Ru in P63/mmc, interstitial N paired with Si substituting for Ru, 96-atom host supercell by RPBE on rescaled r2SCAN geometries (remark: not checked against measurements; the interaction reaches far, so further shells and periodic images may matter; only an order of magnitude, with no vibrational entropy) => log10 of the equilibrium pairing constant (the pairs' concentration over the product of the lone atoms', all per host atom, in dilute solution at 100 °C) 6.9, log10 of the equilibrium pairing constant (the pairs' concentration over the product of the lone atoms', all per host atom, in dilute solution at 400 °C) 4.2
NiSi in Pnma, pair of off-center substitutional C atoms on Ni sites, MnP structure, 96-atom host supercell by RPBE on rescaled r2SCAN geometries (remark: not checked against measurements; may include binding to the vacancy beside C; the two sharing one site, which wasn't tried, may be lower; the interaction reaches far, so further shells and periodic images may matter; only an order of magnitude, with no vibrational entropy) => log10 of the equilibrium pairing constant (the pairs' concentration over the product of the lone atoms', all per host atom, in dilute solution at 100 °C) 17.0, log10 of the equilibrium pairing constant (the pairs' concentration over the product of the lone atoms', all per host atom, in dilute solution at 400 °C) 9.6
Cu in Fm-3m, Ni-H pair (Ni on Cu's site and interstitial H), 108-site supercell by RPBE on rescaled r2SCAN geometries (remark: not checked against measurements; only an order of magnitude, with no vibrational entropy) => log10 of the equilibrium pairing constant (the pairs' concentration over the product of the lone atoms', all per host atom, in dilute solution at 100 °C) 3.3, log10 of the equilibrium pairing constant (the pairs' concentration over the product of the lone atoms', all per host atom, in dilute solution at 400 °C) 2.3
NiAl in Pm-3m, H_i-O_Ni defect pair (O off-center), CsCl structure, 108-atom host supercell by r2SCAN meta-GGA (remark: not checked against measurements; the lone H has another site of nearly the same energy; may include binding to the vacancy beside O; only an order of magnitude, with no vibrational entropy) => log10 of the equilibrium pairing constant (the pairs' concentration over the product of the lone atoms', all per host atom, in dilute solution at 100 °C) 5.3, log10 of the equilibrium pairing constant (the pairs' concentration over the product of the lone atoms', all per host atom, in dilute solution at 400 °C) 3.0